formula & symmetry & case & theory & result \\
\hline
Cd2PI & R3m & -0.5% biaxial strain in the (0001) plane & PET-OMat-S+D3(BJ) (machine-learned potential) & strain energy E$_s$ 0.454 meV atom⁻¹; mean in-plane stress σ$_∥$ (positive = tensile) -0.480 GPa \\
Ga7Te10 & R32 & +2.4% uniaxial strain along [1-100] & MACE-MPA-0 (machine-learned potential) & strain energy E$_s$ 1.760 meV atom⁻¹; longitudinal stress in uniaxial tension (+) or compression (−) 0.687 GPa \\